Q: What does rev-vdW-DF2 give for a sheet of 2H-WS2 [P63/mmc] (3 layers)?
A: The energy of cleavage is 0.38 J m-2.

Q: What does PBEsol give for the neutral point defect V(Ti) in C54 TiSi2 [No. 70] (36-atom supercell)?
A: The mean outward displacement of first-shell atoms from the defect site is -0.041 angstrom and the largest displacement magnitude among host-lattice atoms is 0.129 angstrom.